Calculated properties

We ran r2SCAN on r2SCAN+rVV10 geometries on an N atom (in a molecule with no bond to the surface; bonded to 2 C and Si; accepting an H bond from N; one of 3 alike) of intact adsorbed SiH(NMe2)3 on β-Si3N4(0001) with 6.0 NH2 and 6.0 NH per nm² (coverage 0.67 per nm²) and found that its ground-state q_Bader(N) is -1.56 e, its Bader charge on core-ionised N, counting the hole's positive charge is -1.33 e and its core-hole-induced increase in the adsorbate's Bader electron count (overestimates CT) is 0.07.
We ran RPBE//rev-vdW-DF2 on CH3CH(CH3)OH* dissociation to CH3CH(CH3)O* + H* on F/Mo(110) with 10.7 F atoms/nm² (1.12 nm² cell) (remark: the layer has a lower arrangement that the search missed; the barrier may be too high, as the path starts above the reactants' lowest state; any barrier to entering the layer is left out) and found that its TS energy vs. gas-phase reactant is 0.37 eV.
We ran PBEsol on r2SCAN geometries on Mg interstitial in a-Ga2O3 (charge +2, mean over cells) (remark: not checked against measurements; a learned potential made the glass; a lower path may be missing) and found that its effective migration barrier over 10 Å, measured from the lowest site is 2.69 eV.
We ran r2SCAN meta-GGA on a Ga atom (bonded to 4 O; 3.08 Å from the defect) at interstitial H (charge +1; as a hydroxyl; nearest metals Ga at 2.6 Å, In at 2.7 Å, In at 2.8 Å, In at 2.8 Å and Ga at 3.1 Å) in amorphous indium gallium oxide with an atomic In:Ga ratio of 2:1 (remark: not checked against measurements; a learned potential made the glass; without the cell's charged background, about 0.2 eV higher per unit of positive charge; with the core hole its sign may differ) and found that its Ga 1s binding energy shift in the initial-state approximation, relative to the Ga mean in the pristine film is 0.10 eV and its change in the atom's initial-state Ga 1s binding energy on introducing the defect is 0.10 eV.
We ran RPBE//rev-vdW-DF2 on the dissociation of adsorbed H2O into adsorbed OH and adsorbed H on the Si-terminated (011) surface of PtSi (b < a < c setting) precovered with 7.6 O per nm² (1.58 nm² cell) (remark: the surface itself rearranges; the layer rearranges into a lower form than its reference; the layer has a lower arrangement that the search missed; counts from the reactant's rearranged layer; may include a further rebuilding of the surface) and found that its forward barrier Ea,fwd, referenced to the adsorbed reactant is 0.66 eV.
When interstitial O near the interface of SiO2 on Si3N4 (0.5 Å into the amorphous SiO2 from interface 2, bonded to 2 Si at charge +2, bonded to 2 Si at charge -2) is calculated with HSE06 hybrid DFT (remark: one site in one model; includes a wider rearrangement of the stack; its depth differs with its charge; this method missed its lab check; includes rebonding), the configuration coordinate displacement ΔQ for the 0/-2 transition is 18.2 amu^½ Å.
When the clean GaN(10-10) surface with an adsorbed Nb_2 cluster (lowest form found, unreacted with the surface) is calculated with HSE06+D3(BJ)//r2SCAN+rVV10 (remark: the same calculation in r2SCAN+rVV10 missed its lab check; rests on an intact structure that is metastable against reacting with the surface), the cluster binding energy per atom with respect to atoms in vacuum (> 0 if bound) is 4.76 eV.
We ran optB88-vdW on rev-vdW-DF2 geometries on an ordered monolayer of the silanetriol C4H12O3Si (O-H* + R-Si(OH)3 → O-Si(OH)2R* + H2O, R = butyl) on hydroxylated monoclinic HfO2(-111) with 2.3 terminal and 2.3 bridging OH per nm² (2.29 molecules per nm², 1 per cell) (remark: this kind of calculation missed its lab check; such changes were mostly too negative; the silanes aren't cross-linked; protons moved, so the layer isn't quite the equation's product; includes a rearrangement of the surface) and found that its work function shift ΔΦ on coating (vacuum-level step, excluding band bending) is -1.30 eV.